crystal	symmetry	system	theory	remark	result
near-interface N DB (backed by 2 Si) in the SiO₂/Si₃N₄ stack	-	2.8 Å into the amorphous Si3N4 from interface 2, total charge 0, reaction: N-H → bare N + H on a nearby anion	r2SCAN meta-GGA	one path at one site in one model; only H's modes are counted; not checked against measurements	ZPE correction to the forward barrier (H) -0.141 eV; change in forward barrier height due to zero-point energy, deuterated -0.100 eV; ZPE correction to the reverse activation energy (H) -0.126 eV; zero-point vibrational energy correction to the reverse activation barrier, deuterium isotope -0.089 eV; ΔZPE of reaction for H -0.014 eV; ZPE correction to the reaction energy (D) -0.010 eV
added Au atom in a-SiO₂	-	charge 0, mean over cells' lowest sites	PBEsol on r2SCAN geometries	not checked against measurements; a learned potential made the glass	E_sol vs. bulk Au 3.53 eV; dissolution energy with respect to a free Au atom -0.20 eV
clean C54 TiSi₂(001) surface	-	surface Si atom (bonded to 4 Ti and 2 Si, and to S of the adsorbate; level with the adsorbate-free surface's top heavy atom) beside intact adsorbed COS, coverage 0.64 per nm²	r2SCAN+rVV10	the thin slab distorts; the surface is metastable, as it has a lower form; partly dissociated, with a bond stretched by over 18%	shortest Si–Ti bond 2.53 Å; distance from Si to its farthest bonded Ti neighbor 2.94 Å; shortest Si–Si bond length 2.56 Å; longest Si–Si bond 2.58 Å; surface–adsorbate Si–S bond length 2.24 Å
Si0.5Ge0.5(100)-(2×1), with one H on each dimer atom	-	band of the rock of CH2 bonded to C and N (mixed with the rock of CH3 bonded to C; 2 modes per cell) at the reacting site after the step Si-H* + Hf(NEtMe)4 → Si-Hf(NEtMe)3* + HNEtMe, 1.2 nm² cell	r2SCAN+rVV10	one random arrangement of the alloy; the product may have lower forms	relative contribution of the named vibration to the band 46 %
amorphous In-Ga oxide (In:Ga = 1:5)	-	O atom (bonded to 3 Ga; 2.79 Å from the defect) at an O vacancy holding one H (charge -1; as H on metal; the missing O was bonded to 1 In and 2 Ga; nearest metals Ga at 1.4 Å, Ga at 1.6 Å, In at 2.4 Å, Ga at 2.8 Å and Ga at 3.4 Å)	HSE06 on r2SCAN geometries	such values missed their lab check; a learned potential made the glass; metals trap two of the electrons, and in HSE06 such forms are almost never as stable as charge +1	NQCC C_Q for ¹⁷O 5.85 MHz
alpha-cristobalite SiO₂ (101) surface carrying 4.9 × 10¹⁴ single silanols/cm²	-	band of the bend of OH bonded to Si (mixed with the Si-O stretch of OH bonded to Si; the lower in wavenumber of 2 such; 3 modes per cell) at the reacting site after the step O-H* + Hf(OMe)4 → O-Hf(OMe)3* + MeOH, 1.6 nm² cell	r2SCAN+rVV10	such values missed their lab check in r2SCAN+rVV10; the product may have lower forms	intensity-weighted centroid of the harmonic frequencies 900 cm⁻¹
ZnO:I (P6₃mc) with [I] = 5.9×10²⁰ cm⁻³ (1.39% of O sites)	-	periodic array of neutral dopants, at the undoped r2SCAN lattice, no spin-orbit coupling	r2SCAN meta-GGA	not checked against measurements	Fermi level referenced to the CBM in the charged, jellium-compensated undoped cell with as many conduction electrons 0.872 eV
Al in place of Si at the coincident-lattice interface between the Si-terminated (111) face of NiSi₂ and the Ti-terminated (111) face of TiN	-	one solute atom per 0.88 nm², matched at 7:12 surface cells, rotated by 10.9°, TiN strained by -2.8% and -2.8%	RPBE	not checked against measurements; an idealized interface, with no sites tried inside the TiN	minimum segregation energy over all sites, relative to a substitutional site in bulk NiSi₂ (negative if bound) 0.12 eV
bare Pt(111)	-	reaction MoF6 → MoF5* + F* (dissociative adsorption), 1.07 nm² cell	rev-vdW-DF2//r2SCAN+rVV10	not checked against measurements; a structure isn't fully relaxed; its electronic state is in doubt	pre-reaction adsorption energy, negative when bound -0.38 eV
tetragonal SrTiO3	I4/mcm	Os on Ti's site, charge -1, spin 1/2, about C4h symmetry, nucleus: Ti with 6 O at 1.85 to 2.02 Å, 3.87 Å from the atom with the most spin, mean of 2 alike	r2SCAN on HSE06 geometries	some of the distortion may be the host's own	spin density integrated over the atom's Voronoi cell -0.021 electrons
pristine (1̄11) facet of m-ZrO₂	-	surface Zr atom (bonded to 6 O and H; 0.9 Å below the adsorbate-free surface's top heavy atom) beside intact adsorbed SiH2Cl2, coverage 0.75 per nm²	r2SCAN ΔSCF on r2SCAN+rVV10 geometries	its lab check passed, but had no case like this; its calibration, in a metal, may not carry over; at best metastable, as a reacted form is lower; less sure for a transition metal in a compound	E_B(Zr 3d5/2) (adsorbate-free surface E_vac = 0, calibrated to one experimental line) 186.69 eV
Ge(100)-(2×1), with one SH and one H on each dimer, and every SH on the same side of the row	-	etch step (*Ge)2(*GeH)Ge(SH) + HBr(g) → (*Ge)2(*GeH)GeBr + H2S(g) (HBr replacing SH), at the Ge that starts bonded to S at 2.27, Ge at 2.45, Ge at 2.46 and Ge at 2.51 Å, whose 2.27 Å bond breaks, 1.28 nm² cell	HSE06-D3(BJ)//r2SCAN+rVV10	r2SCAN+rVV10 missed its lab check on barriers	E(TS) − E(adsorbed reactants) 0.69 eV; TS energy relative to isolated reactants 0.25 eV; energy barrier for the back reaction from the adsorbed product complex 0.89 eV
4H-SiC	No. 186	vacancy-mediated sulfur diffusion on the silicon sublattice, path: the lowest for long-range travel within one plane, charge +1	r2SCAN meta-GGA	not checked against measurements	diffusion energy barrier 5.76 eV
(0001)-oriented beta-Si₃N₄ with surface concentrations of 6.0 NH₂/nm2 and 6.0 NH/nm2	-	reaction N-H* + Zr(OMe)4 → N-Zr(OMe)3* + MeOH (first ligand exchange), 1.50 nm² cell	r2SCAN+rVV10	-	d_Zr–N (newly formed bond, final state) 2.07 Å
amorphous indium gallium zinc oxide with an atomic ratio of In:Ga:Zn = 2:1:1	-	O atom (bonded to 1 In, 1 Ga and 1 Zn; 2.83 Å from the defect) at an O vacancy holding one H (charge -1; as H on metal; the missing O was bonded to 1 In, 1 Ga and 1 Zn; nearest metals Zn at 1.5 Å, Ga at 1.8 Å, In at 2.0 Å, Ga at 2.7 Å and Zn at 3.5 Å)	LAK on r2SCAN geometries	such values missed their lab check; a learned potential made the glass; the structure isn't a minimum in HSE06; it may ionize in a larger cell; metals trap two of the electrons, and in HSE06 such forms are almost never as stable as charge +1	NQCC C_Q for ¹⁷O 4.01 MHz
monoclinic HfO2	P21/c	Ir on Hf's site, charge -2, spin 1/2, about C1 symmetry, nucleus: O with 3 Hf at 2.04 to 2.13 Å, 3.03 Å from the atom with the most spin	HSE06 hybrid DFT	this charge is never the stable one	¹⁷O A_iso -5.10 MHz; anisotropic ¹⁷O hyperfine coupling constant b (A∥ = a + 2b) -1.28 MHz; spin density integrated over the atom's Voronoi cell 0.009 electrons; integrated s spin density inside the atomic PAW sphere 0.001 electrons; p contribution to the site's PAW-sphere spin magnetisation 0.005 electrons
freestanding Hf₀.₅Zr₀.₅O₂ membrane with (111) faces and 5 cation layers, derived from the centrosymmetric Pbcn polymorph	-	indexed on a 4.9 × 5.7 × 5.2 Å cell, Hf and Zr in alternate planes, with 1 HF taken up on each face per 48 Å² cell	r2SCAN+rVV10	not checked against measurements; it may have no barrier to the lower form; sensitive to the arrangement of H; only metastable	average bond length of 2-fold cation-coordinated OH at the termination with the higher vacuum level 2.15 Å; average Bader charge of OH bonded to 2 cations on the surface with the higher vacuum level -0.67 e
the gas-phase protolysis Rh(EtCp)(chd) + PH3 → Rh(PH2)(chd) + EtCpH	-	EtCpH: 1-ethylcyclopentadiene, chd: 1,3-cyclohexadiene	ωB97M-V//ωB97X-D3(BJ)	-	Eckart transmission coefficient for the highest-energy transition state at 100 °C 1; Eckart transmission coefficient for the highest-energy transition state at 200 °C 1; Eckart transmission coefficient for the highest-energy transition state at 300 °C 1; Eckart transmission coefficient for the highest-energy transition state at 400 °C 1
gaseous Y(SiClF2)Cl2	-	-	ωB97X-D3(BJ)	-	dipole moment μ 0.58 D
missing sulfur atom with 2 added fluorine atoms near the monolayer-WS₂/amorphous-HfO₂ interface	-	1.5 Å into the monolayer WS2 from interface 1	HSE06+D3(BJ)	one site in one model; this method missed its lab check	isotropic 17O hyperfine splitting constant of the atom bearing the most spin density, in the +1 charge state -46.9 MHz
bare θ-TaN(0001), ending in Ta	-	surface Ta atom (bonded to 3 N, and to Cl and Mo of the adsorbate; level with the adsorbate-free surface's top heavy atom) beside reacted MoCl5 (split into Cl2Mo (on Ta) and 3 × Cl (on Ta)), coverage 1.12 per nm²	r2SCAN ΔSCF on r2SCAN+rVV10 geometries	its lab check passed, but had no case like this; the surface is metastable, as it has a lower form; its calibration, in a metal, may not carry over; other products may be lower	BE(Ta 4f7/2) relative to the Fermi edge with single-line experimental calibration 22.57 eV
amorphous indium gallium zinc oxide with an atomic ratio of In:Ga:Zn = 2:3:1	-	In atom (neighbours O at 2.09, 2.14, 2.15, 2.17 and 2.17 Å; nearest metal Zn at 3.09 Å; 6.31 Å from the defect) at an O vacancy holding one H (charge 0; as H on metal; the missing O was bonded to 1 In and 2 Ga; nearest metals Ga at 1.8 Å, Ga at 2.0 Å, In at 2.5 Å, In at 2.6 Å and Ga at 3.5 Å)	HSE06 on r2SCAN geometries	not checked against measurements; a learned potential made the glass; it may ionize in a larger cell; this method's Ga and In couplings were 30 to 70% too small in two measured radicals; the isotropic part lacks core polarization; this form is never the stable one in HSE06	isotropic hyperfine parameter a for In-115 185 MHz; ¹¹⁵In hyperfine coupling tensor principal component (smallest in magnitude) 184 MHz; intermediate-magnitude principal value of the ¹¹⁵In hyperfine tensor 184 MHz; largest-magnitude principal value of the ¹¹⁵In hyperfine tensor 187 MHz
lone yttrium adatom on monolayer WSe₂	-	-	HSE06+D3(BJ)//r2SCAN+rVV10	the same calculation in r2SCAN+rVV10 missed its lab check on metal adatoms	adsorption energy relative to the free atom (negative = bound) -1.713 eV
diamond (C)	-	substitutional nitrogen impurity (N(C)), net spin 1 μB at charge 0 and 0 μB at charge -1	HISS + one-dimensional multiphonon theory with HSE06 coupling	from an extrapolated curve; such values missed their lab check badly, and real capture can be far faster	σ_n (direct multiphonon, 300 K, q = 0) 1.5e-16 cm²